Within HSE, trigonal Co₂Ge₂Si (#164) is found to have a volume per atom of 12.6 Å³/atom.
Within HSE, rhombohedral InGa₃P₃Sb (#160) ((0001) plane strained biaxially by +1%, remaining dimensions unchanged) is found to have a calculated direct gap Eg,dir of 0.335 eV, a total energy per atom referenced to zero strain of 2.531 meV atom⁻¹ and an average of the two in-plane principal stresses (tension taken as positive) of 1.678 GPa.